Relaxed structures from a DFT study of these cases:
- an O vacancy with added N near the interface of amorphous Al2O3 on ZnO(11-20)
- an O vacancy near the interface of amorphous Al2O3 on ZnO(11-20)

They can include metastable forms and reference structures, such as a clean host or a free molecule. Learned potentials proposed many of the starting structures, and made any amorphous part.

A periodic cell (Al50NO138Zn64, charge +5), relaxed in HSE06:
253
Lattice="11.2082 0 0 0 10.4233 0 0 0 24.4161" pbc="T T T"
Zn 7.531 2.659 0.192
O 7.655 4.783 0.336
O 3.9 7.166 0.512
O 7.564 10.079 0.506
O 9.768 1.762 0.601
Zn 3.792 5.162 0.588
Zn 9.574 10.246 0.603
Zn 1.855 2.612 0.717
O 1.841 4.619 0.747
O 3.778 2.075 0.797
Zn 1.98 7.94 0.755
Zn 7.643 8.01 0.783
O 1.989 9.839 0.751
Zn 3.738 0.074 0.892
O 9.473 7.339 0.856
Zn 9.366 5.336 1.065
Zn 6.703 5.252 2.045
O 6.797 2.182 2.088
Zn 6.758 0.201 2.222
O 4.817 4.68 2.195
Zn 4.86 7.847 2.201
Zn 1.075 0.026 2.317
Zn 10.416 2.555 2.269
Zn 4.908 2.711 2.309
O 6.714 7.227 2.294
O 4.92 9.846 2.278
O 10.423 9.825 2.338
O 1.1 2.01 2.375
O 10.445 4.553 2.419
O 1.143 7.211 2.421
Zn 10.521 7.883 2.426
Zn 1.082 5.259 2.472
Zn 7.672 2.705 3.791
O 7.623 4.679 3.794
O 7.65 9.874 3.828
Zn 3.972 0.042 3.903
Zn 9.52 0.062 3.927
O 3.998 2.03 3.917
O 9.52 2.037 3.948
Zn 2.111 2.629 3.934
Zn 3.977 5.277 3.881
O 3.97 7.256 3.871
Zn 7.656 7.878 3.879
O 2.1 9.864 3.946
O 2.122 4.609 3.983
Zn 9.498 5.245 4.008
O 9.517 7.221 3.987
Zn 2.112 7.894 3.965
Zn 1.169 0.064 5.536
Zn 6.778 0.089 5.457
O 6.806 2.075 5.502
Zn 4.923 2.675 5.517
Zn 10.516 2.653 5.521
O 4.907 4.652 5.526
Zn 6.77 5.275 5.466
O 6.763 7.251 5.536
Zn 4.905 7.879 5.476
Zn 10.515 7.887 5.518
O 4.924 9.857 5.525
O 10.505 9.865 5.545
O 1.178 2.04 5.591
O 10.515 4.632 5.583
Zn 1.183 5.261 5.57
O 1.166 7.242 5.593
Zn 3.993 0.072 7.104
Zn 9.591 0.112 7.123
Zn 7.749 2.717 7.091
Zn 4.005 5.277 7.138
Zn 9.589 5.29 7.146
Zn 2.149 7.888 7.136
Zn 7.715 7.902 7.08
O 7.731 9.884 7.105
O 4.02 2.051 7.185
O 9.614 2.083 7.234
Zn 2.146 2.676 7.159
O 2.136 4.651 7.207
O 7.713 4.695 7.174
O 4.006 7.257 7.155
O 9.575 7.266 7.17
O 2.133 9.863 7.172
Zn 6.79 0.181 8.636
Zn 10.61 7.968 8.62
Zn 4.982 2.689 8.748
Zn 4.96 7.906 8.71
O 4.967 9.882 8.749
Zn 1.237 0.115 8.75
O 6.884 2.143 8.829
Zn 10.588 2.711 8.797
O 4.954 4.661 8.808
O 10.539 4.689 8.841
Zn 1.222 5.285 8.787
Zn 6.799 5.292 8.794
O 1.208 7.264 8.821
O 6.824 7.275 8.814
O 10.568 9.927 8.781
O 1.238 2.085 8.86
Zn 7.878 8.106 10.136
Zn 9.478 5.433 10.213
Zn 4.022 0.098 10.31
Zn 9.665 0.196 10.329
O 9.636 7.366 10.311
Zn 2.245 7.891 10.308
O 7.805 10.007 10.259
O 4.106 2.07 10.434
Zn 2.231 2.685 10.422
Zn 7.815 2.774 10.409
O 2.151 4.679 10.446
Zn 4.079 5.215 10.426
O 4.053 7.203 10.369
O 2.166 9.84 10.377
O 9.725 2.177 10.589
O 7.723 4.762 10.579
Zn 10.768 8.06 11.668
Zn 6.896 0.057 11.879
O 5.036 9.852 11.927
Zn 4.831 7.776 12.003
O 1.486 1.909 12.12
O 6.917 2.079 12.129
Zn 4.941 2.612 12.103
Zn 1.51 5.33 12.135
O 10.567 9.959 12.064
Zn 1.413 10.375 12.091
Zn 10.783 2.18 12.2
O 5.043 4.616 12.185
O 1.313 7.324 12.166
O 10.52 5.279 12.281
Zn 6.963 5.292 12.353
O 6.506 7.165 12.695
O 8.052 9.327 13.069
O 9.862 7.074 13.239
O 2.553 4.183 13.287
N 10.024 5.869 13.276
O 2.753 9.496 13.291
O 3.886 1.633 13.541
O 3.661 6.828 13.451
Al 4.29 10.336 13.485
O 9.286 1.565 13.55
Al 7.817 2.603 13.572
Al 4.024 5.101 13.585
Al 2.256 7.869 13.598
Al 9.49 10.127 13.613
O 8.161 4.313 13.738
Al 2.272 2.472 13.775
Al 6.95 8.274 13.973
O 0.519 2.443 14.332
O 5.762 9.718 14.448
O 10.906 10.288 14.64
O 6.742 2.041 14.884
O 4.788 4.492 15.035
Al 9.56 4.916 14.961
O 0.387 5.168 14.962
Al 10.349 1.599 15.071
O 1.309 7.983 15.129
O 7.443 7.2 15.325
Al 6.805 0.345 15.475
O 8.482 10.247 15.471
O 9.82 3.335 15.665
Al 0.694 3.606 15.696
O 2.183 0.297 15.843
O 2.398 2.996 15.759
Al 5.887 3.3 15.798
Al 0.84 9.649 15.834
O 2.76 5.824 16.023
Al 1.073 6.434 15.967
O 6.986 4.601 16.34
O 9.811 6.116 16.322
O 5.223 7.769 16.431
Al 6.252 6.236 16.456
Al 3.51 4.172 16.556
Al 8.581 7.232 16.688
O 10.275 1.273 16.789
O 4.604 2.632 16.828
Al 3.052 1.399 16.908
Al 3.835 6.823 16.949
O 6.3 0.19 17.125
Al 9.325 10.197 17.133
O 10.904 9.247 17.219
O 0.346 3.77 17.418
O 4.812 5.442 17.496
O 7.91 2.631 17.615
Al 9.836 2.828 17.551
Al 5.041 9.212 17.626
O 1.004 6.656 17.729
O 8.484 8.644 17.659
O 3.853 0.022 17.853
O 7.366 6.465 17.904
Al 7.565 4.38 18.027
O 3.547 7.885 18.227
Al 7.125 1.233 18.365
O 2.031 1.493 18.435
O 2.908 4.052 18.354
Al 10.863 5.614 18.367
O 9.326 4.506 18.466
O 8.648 0.442 18.714
Al 1.246 3.031 18.941
Al 4.528 4.434 19.028
Al 2.068 7.475 18.985
Al 7.446 7.999 18.955
Al 10.911 8.785 18.972
O 5.995 8.995 19.127
Al 2.683 0.001 19.198
O 6.265 4.004 19.207
O 10.222 7.118 19.244
O 1.456 9.093 19.242
O 10.656 2.333 19.268
O 0.383 4.655 19.736
O 6.23 1.394 19.931
Al 9.897 3.832 20.132
Al 9.612 1.095 20.161
O 10.306 9.814 20.261
O 8.557 2.609 20.384
O 2.058 6.586 20.413
O 7.882 7.569 20.544
Al 5.618 10.194 20.456
Al 6.901 3.025 20.648
O 3.828 10.205 20.597
O 1.823 2.969 20.703
O 4.018 4.717 20.672
Al 2.106 4.786 20.746
Al 9.503 6.85 20.967
O 9.334 5.097 21.185
O 6.691 4.277 21.848
O 10.969 7.596 21.77
O 6.572 9.599 21.801
O 1.384 0.129 21.914
O 10.192 1.152 21.937
Al 10.902 9.887 21.981
Al 1.665 1.933 22.102
Al 5.121 5.034 22.06
Al 1.532 7.094 22.122
O 5.363 6.783 22.157
Al 6.982 7.738 22.158
Al 3.102 10.065 22.314
O 1.75 5.279 22.388
O 2.876 8.231 22.5
O 3.295 1.529 22.641
O 8.534 6.876 22.748
Al 8.528 4.883 22.896
O 8.737 3.142 23.065
Al 10.157 2.232 23.369
O 0.706 2.72 23.399
O 4.466 4.14 23.44
Al 4.51 7.895 23.402
O 10.22 9.251 23.476
O 4.476 9.774 23.523
O 6.081 1.554 23.556
Al 4.511 2.367 23.614
Al 10.236 7.421 23.606
Al 6.316 10.15 23.561
O 10.261 5.26 23.704
Al 0.801 5.125 23.825
O 6.334 8.222 23.802
O 0.836 6.997 23.916

A periodic cell (Al50NO138Zn64, charge +5), relaxed in HSE06:
253
Lattice="11.2082 0 0 0 10.4233 0 0 0 24.4161" pbc="T T T"
Zn 7.554 2.701 0.194
O 7.667 4.82 0.337
O 3.913 7.202 0.518
O 7.58 10.115 0.523
O 9.759 1.817 0.591
Zn 3.803 5.199 0.587
Zn 9.582 10.298 0.624
Zn 1.876 2.644 0.739
O 3.792 2.109 0.789
O 1.857 4.645 0.765
Zn 1.995 7.962 0.803
Zn 7.647 8.042 0.797
O 2.008 9.859 0.782
Zn 3.751 0.11 0.909
O 9.483 7.382 0.872
Zn 9.373 5.377 1.078
Zn 6.702 5.257 2.043
O 6.79 2.187 2.08
Zn 6.756 0.208 2.239
O 4.815 4.688 2.195
Zn 4.861 7.852 2.221
Zn 1.073 0.03 2.338
Zn 10.41 2.569 2.275
Zn 4.909 2.72 2.317
O 6.714 7.231 2.291
O 4.922 9.849 2.29
O 1.09 2.014 2.367
O 10.438 4.565 2.429
O 1.132 7.218 2.447
O 10.42 9.84 2.352
Zn 1.075 5.268 2.482
Zn 10.513 7.898 2.465
Zn 7.658 2.685 3.784
O 7.613 4.658 3.783
O 7.641 9.843 3.829
Zn 3.953 0.016 3.912
Zn 9.505 0.038 3.949
O 3.974 2.003 3.894
O 9.502 2.013 3.932
Zn 2.093 2.607 3.939
Zn 3.956 5.257 3.878
O 3.953 7.234 3.874
Zn 7.643 7.849 3.893
O 2.103 4.586 3.988
Zn 9.483 5.222 4.028
O 9.505 7.198 4.011
Zn 2.095 7.87 4.004
O 2.084 9.838 3.964
Zn 6.747 0.031 5.454
O 6.766 2.014 5.462
Zn 4.892 2.624 5.503
Zn 10.486 2.604 5.513
O 4.878 4.6 5.514
Zn 6.741 5.218 5.452
O 6.735 7.194 5.532
Zn 4.877 7.825 5.496
O 4.894 9.801 5.53
Zn 1.137 0.009 5.553
O 1.143 1.985 5.57
O 10.48 4.584 5.609
Zn 1.147 5.207 5.574
O 1.138 7.187 5.616
Zn 10.485 7.823 5.572
O 10.479 9.799 5.558
O 3.972 1.971 7.146
Zn 2.103 2.593 7.147
Zn 7.709 2.616 7.056
O 7.676 4.593 7.134
Zn 3.964 5.202 7.124
Zn 7.678 7.818 7.088
O 7.694 9.793 7.09
Zn 3.951 10.415 7.109
Zn 9.557 10.419 7.15
O 9.566 1.971 7.184
O 2.098 4.568 7.199
Zn 9.543 5.2 7.195
O 3.968 7.181 7.164
O 9.537 7.179 7.227
Zn 2.109 7.81 7.176
O 2.091 9.783 7.186
Zn 6.749 0.037 8.639
Zn 4.94 2.598 8.703
Zn 10.526 2.601 8.734
Zn 6.771 5.183 8.748
Zn 4.918 7.806 8.735
Zn 10.553 7.795 8.726
O 1.172 1.965 8.824
O 6.82 2.004 8.762
O 4.909 4.57 8.788
Zn 1.15 5.178 8.764
O 6.782 7.165 8.81
O 4.913 9.778 8.753
O 10.511 9.761 8.812
Zn 1.168 10.412 8.766
O 10.478 4.573 8.871
O 1.169 7.156 8.858
Zn 7.908 7.878 10.136
O 7.78 9.785 10.229
Zn 7.733 2.641 10.334
Zn 3.943 10.403 10.302
Zn 9.615 0.049 10.361
O 4.04 1.953 10.359
Zn 2.192 2.587 10.352
O 2.082 4.574 10.409
Zn 3.974 5.14 10.368
O 3.998 7.122 10.395
Zn 2.175 7.778 10.371
O 2.087 9.726 10.402
O 9.623 2.01 10.473
O 7.659 4.63 10.49
Zn 9.559 5.103 10.477
O 9.621 7.1 10.509
Zn 10.702 7.954 11.777
Zn 6.835 10.242 11.82
Zn 10.823 2.388 11.93
O 4.957 9.743 11.928
O 6.759 1.832 11.987
Zn 4.842 2.524 12.014
Zn 4.757 7.712 12.046
O 1.467 1.849 12.073
O 4.916 4.536 12.126
Zn 1.244 5.105 12.066
Zn 6.777 5.269 12.132
O 10.523 9.833 12.104
Zn 1.329 10.331 12.105
O 10.518 4.373 12.241
O 1.194 7.173 12.275
O 6.444 7.091 12.757
O 8.07 9.225 13.08
O 7.893 4.101 13.344
O 2.451 4.166 13.279
O 2.693 9.444 13.285
Al 7.597 2.379 13.406
O 3.86 1.591 13.503
O 9.197 1.564 13.483
Al 3.929 5.073 13.532
O 3.611 6.807 13.481
Al 4.242 10.281 13.486
Al 9.458 10.123 13.636
Al 9.55 4.31 13.736
Al 2.194 7.819 13.656
Al 2.263 2.433 13.752
O 10.309 7.066 14.049
Al 6.967 8.209 14.008
O 0.56 2.452 14.294
N 10.512 5.919 14.268
O 5.766 9.699 14.435
O 10.901 10.368 14.635
O 0.449 5.582 14.794
Al 10.317 1.689 14.948
O 6.64 2.034 14.851
O 4.688 4.528 15.007
O 9.928 3.559 15.26
O 1.393 8.156 15.258
O 7.611 7.2 15.361
O 8.482 10.281 15.436
Al 6.788 0.342 15.47
Al 0.632 3.668 15.608
O 2.355 3.147 15.738
Al 5.827 3.366 15.746
O 2.251 0.476 15.756
Al 0.902 9.834 15.819
O 2.634 5.955 16.137
O 6.932 4.641 16.316
Al 0.993 6.78 16.285
O 5.281 7.821 16.415
Al 3.46 4.29 16.548
Al 6.336 6.322 16.47
O 10.192 1.461 16.671
O 10.375 6.516 16.717
Al 8.79 7.236 16.719
O 4.572 2.72 16.823
Al 3.1 1.51 16.896
Al 3.853 6.911 16.97
O 6.339 0.266 17.134
Al 9.376 10.291 17.104
O 0.315 3.841 17.313
O 11.022 9.472 17.268
O 4.816 5.517 17.484
O 7.982 2.723 17.595
Al 9.874 2.931 17.61
O 8.568 8.707 17.611
Al 5.083 9.275 17.668
O 3.885 0.105 17.832
O 7.494 6.5 17.887
Al 7.593 4.453 17.99
O 1.194 6.912 18.021
Al 7.192 1.315 18.35
O 3.728 7.988 18.293
O 2.079 1.611 18.415
O 2.907 4.144 18.36
O 9.361 4.622 18.449
Al 10.892 5.876 18.436
O 8.723 0.531 18.693
Al 1.288 3.161 18.902
Al 7.561 8.084 18.943
Al 4.554 4.492 19.006
Al 11.054 8.901 18.998
O 6.105 9.09 19.129
Al 2.77 0.168 19.219
O 10.711 2.436 19.242
O 6.298 4.067 19.18
Al 2.295 7.668 19.183
O 10.235 7.299 19.34
O 1.587 9.254 19.344
O 0.428 4.775 19.687
O 6.311 1.473 19.926
Al 9.945 3.955 20.109
Al 9.678 1.186 20.16
O 10.389 9.92 20.268
O 8.622 2.709 20.359
O 2.179 6.681 20.531
Al 5.705 10.276 20.468
Al 6.96 3.117 20.631
O 7.897 7.634 20.555
O 3.91 10.307 20.609
O 1.824 3.059 20.695
O 4.061 4.76 20.663
Al 2.155 4.868 20.764
Al 9.526 6.957 21.023
O 9.39 5.191 21.193
O 6.739 4.372 21.828
O 11.013 7.672 21.825
O 6.623 9.669 21.825
O 10.231 1.235 21.94
O 1.421 0.221 21.95
Al 10.945 9.968 22.005
Al 1.685 2.029 22.107
Al 5.156 5.1 22.056
O 5.372 6.853 22.156
Al 1.564 7.148 22.203
Al 6.996 7.802 22.165
Al 3.14 10.153 22.326
O 1.763 5.315 22.412
O 2.892 8.322 22.541
O 3.323 1.621 22.629
O 8.562 6.952 22.762
Al 8.552 4.941 22.896
O 8.74 3.196 23.043
Al 10.167 2.308 23.369
O 0.717 2.818 23.408
O 4.508 4.199 23.437
Al 4.525 7.96 23.421
O 10.255 9.325 23.499
O 4.506 9.848 23.538
O 6.111 1.612 23.561
Al 4.543 2.426 23.618
Al 10.271 7.493 23.64
Al 6.343 10.209 23.579
O 10.268 5.291 23.721
Al 0.804 5.118 23.836
O 6.344 8.273 23.811
O 0.855 7.016 23.962

A periodic cell (Al50NO138Zn64, charge +4, net moment 1 μB), relaxed in HSE06:
253
Lattice="11.2082 0 0 0 10.4233 0 0 0 24.4161" pbc="T T T"
Zn 7.523 2.674 0.194
O 7.654 4.793 0.343
O 3.903 7.174 0.511
O 7.565 10.085 0.5
O 9.785 1.762 0.601
Zn 3.796 5.17 0.59
Zn 9.578 10.249 0.6
Zn 1.854 2.621 0.717
O 1.84 4.629 0.746
O 1.988 9.846 0.75
O 3.777 2.083 0.794
Zn 1.979 7.947 0.753
Zn 7.644 8.014 0.781
Zn 3.737 0.081 0.89
O 9.477 7.348 0.851
Zn 9.366 5.346 1.071
O 6.798 2.192 2.087
Zn 6.705 5.261 2.061
Zn 6.761 0.209 2.22
O 4.815 4.69 2.2
Zn 4.862 7.856 2.206
Zn 1.075 0.035 2.32
Zn 10.417 2.564 2.273
Zn 4.907 2.72 2.312
O 6.717 7.239 2.296
O 10.422 9.832 2.336
O 4.92 9.857 2.274
O 1.103 2.021 2.376
O 10.441 4.565 2.43
O 1.145 7.221 2.419
Zn 10.52 7.89 2.432
Zn 1.081 5.268 2.478
Zn 7.672 2.715 3.8
O 7.621 4.69 3.804
O 7.651 9.883 3.822
Zn 3.971 0.052 3.907
Zn 9.521 0.07 3.932
O 3.998 2.042 3.916
Zn 2.109 2.64 3.944
Zn 3.974 5.287 3.895
O 3.973 7.266 3.871
Zn 7.658 7.885 3.892
O 2.1 9.874 3.942
O 9.522 2.048 3.95
O 2.115 4.622 3.991
Zn 9.498 5.253 4.034
O 9.52 7.229 3.989
Zn 2.112 7.901 3.972
Zn 1.169 0.071 5.542
Zn 6.78 0.095 5.462
O 6.805 2.082 5.501
Zn 4.922 2.685 5.526
Zn 10.512 2.665 5.537
O 4.902 4.662 5.534
Zn 6.771 5.282 5.492
O 6.768 7.261 5.544
Zn 4.907 7.884 5.488
Zn 10.513 7.889 5.537
O 4.924 9.865 5.519
O 10.505 9.871 5.539
O 1.176 2.05 5.592
O 10.505 4.645 5.612
Zn 1.177 5.268 5.594
O 1.169 7.249 5.591
Zn 3.995 0.077 7.109
Zn 9.595 0.111 7.131
Zn 7.746 2.72 7.105
Zn 7.718 7.9 7.109
O 7.734 9.886 7.093
O 4.019 2.058 7.184
O 9.613 2.087 7.236
Zn 2.141 2.682 7.174
O 2.13 4.658 7.225
O 7.705 4.697 7.185
Zn 4.004 5.28 7.164
Zn 9.586 5.291 7.21
O 4.007 7.261 7.153
O 9.579 7.269 7.175
Zn 2.145 7.89 7.153
O 2.134 9.869 7.164
Zn 6.798 0.164 8.643
Zn 4.963 7.901 8.721
Zn 10.598 7.949 8.662
O 4.968 9.882 8.739
Zn 1.236 0.111 8.755
O 6.881 2.131 8.828
Zn 4.984 2.695 8.756
Zn 10.579 2.719 8.816
O 4.952 4.665 8.824
Zn 1.207 5.281 8.824
Zn 6.815 5.29 8.838
O 1.213 7.263 8.814
O 6.827 7.277 8.826
O 10.572 9.923 8.766
O 1.234 2.086 8.861
O 10.519 4.693 8.892
Zn 7.869 8.051 10.21
O 7.803 9.971 10.246
Zn 4.02 0.095 10.305
Zn 9.664 0.154 10.332
O 9.648 7.375 10.33
Zn 2.237 7.868 10.334
O 4.098 2.07 10.429
Zn 2.223 2.703 10.429
Zn 7.819 2.777 10.41
Zn 4.048 5.212 10.447
Zn 9.563 5.4 10.415
O 4.063 7.2 10.363
O 2.175 9.833 10.359
O 2.123 4.688 10.488
O 9.716 2.147 10.581
O 7.733 4.752 10.579
Zn 10.77 8.004 11.744
Zn 6.891 0.052 11.854
O 5.034 9.841 11.912
Zn 4.848 7.755 12
O 1.485 1.895 12.109
O 6.904 2.055 12.113
Zn 4.941 2.619 12.094
O 1.384 7.341 12.139
O 10.584 9.964 12.05
Zn 1.415 10.353 12.075
Zn 10.777 2.157 12.188
O 5.047 4.617 12.184
Zn 1.333 5.286 12.198
O 10.511 5.35 12.252
Zn 7.013 5.266 12.381
O 6.559 7.168 12.636
O 8.039 9.363 13.055
O 2.542 4.179 13.278
N 9.867 5.984 13.296
O 2.757 9.505 13.296
O 9.999 7.257 13.377
O 9.284 1.537 13.548
O 3.891 1.629 13.534
O 3.709 6.841 13.479
Al 4.3 10.329 13.473
Al 7.803 2.554 13.564
Al 4.01 5.097 13.569
Al 2.283 7.866 13.586
Al 9.518 10.09 13.588
O 8.116 4.247 13.749
Al 2.274 2.467 13.751
Al 6.988 8.256 13.94
O 0.531 2.426 14.325
O 5.761 9.686 14.436
O 10.912 10.282 14.641
O 6.726 2 14.882
Al 9.607 4.943 14.879
O 0.404 5.156 14.945
O 4.767 4.471 15.023
Al 10.35 1.595 15.052
O 1.352 7.983 15.134
O 7.447 7.182 15.313
Al 6.805 0.305 15.462
O 8.478 10.204 15.475
O 9.836 3.351 15.637
Al 0.691 3.599 15.682
O 2.395 2.983 15.77
Al 5.879 3.284 15.771
Al 0.852 9.636 15.821
O 2.19 0.286 15.86
Al 1.069 6.431 15.942
O 2.758 5.814 16.018
O 6.957 4.589 16.336
O 9.845 6.095 16.359
Al 6.252 6.232 16.445
O 5.229 7.765 16.431
Al 3.508 4.17 16.541
Al 8.598 7.218 16.665
O 10.252 1.276 16.771
O 4.606 2.632 16.832
Al 3.052 1.405 16.904
Al 3.83 6.824 16.931
O 6.299 0.17 17.117
Al 9.326 10.187 17.117
O 10.912 9.253 17.216
O 0.338 3.767 17.408
Al 9.827 2.838 17.517
O 4.803 5.446 17.493
O 7.907 2.625 17.607
Al 5.037 9.206 17.618
O 1.005 6.657 17.712
O 8.498 8.625 17.654
O 3.863 0.028 17.861
O 7.37 6.453 17.891
Al 7.553 4.373 18.008
O 3.537 7.89 18.209
Al 7.123 1.222 18.344
Al 10.842 5.614 18.31
O 2.03 1.493 18.438
O 2.898 4.051 18.353
O 9.311 4.5 18.458
O 8.645 0.431 18.706
Al 1.238 3.034 18.925
Al 7.45 7.985 18.939
Al 4.521 4.432 19.014
Al 2.059 7.471 18.965
Al 10.908 8.786 18.962
O 5.995 8.98 19.121
O 6.259 4.002 19.2
O 10.226 7.116 19.237
O 1.453 9.091 19.245
Al 2.681 10.42 19.189
O 10.651 2.333 19.256
O 0.374 4.666 19.71
O 6.232 1.387 19.917
Al 9.61 1.099 20.145
Al 9.896 3.836 20.11
O 10.308 9.817 20.258
O 8.557 2.609 20.385
O 2.06 6.593 20.403
Al 5.619 10.187 20.44
O 7.883 7.563 20.535
Al 6.897 3.022 20.629
O 3.828 10.204 20.594
O 1.807 2.976 20.697
O 4.012 4.717 20.662
Al 2.093 4.792 20.723
Al 9.51 6.844 20.949
O 9.338 5.092 21.184
O 6.682 4.265 21.84
O 10.967 7.588 21.768
O 6.569 9.599 21.794
O 1.384 0.134 21.916
O 10.193 1.161 21.933
Al 5.117 5.031 22.047
Al 10.901 9.899 21.974
Al 1.663 1.94 22.095
Al 1.534 7.096 22.109
Al 6.983 7.736 22.149
O 5.364 6.78 22.155
Al 3.103 10.068 22.306
O 1.744 5.281 22.373
O 2.878 8.233 22.496
O 3.295 1.536 22.634
O 8.533 6.873 22.745
Al 8.538 4.889 22.894
O 8.736 3.148 23.077
Al 10.159 2.237 23.367
O 0.709 2.727 23.397
O 4.463 4.146 23.438
Al 4.511 7.897 23.398
O 10.22 9.255 23.468
O 4.476 9.777 23.52
O 6.078 1.557 23.558
Al 4.51 2.373 23.61
Al 10.238 7.424 23.598
Al 6.315 10.153 23.555
O 10.263 5.264 23.708
Al 0.804 5.131 23.818
O 6.336 8.225 23.796
O 0.841 7.002 23.91
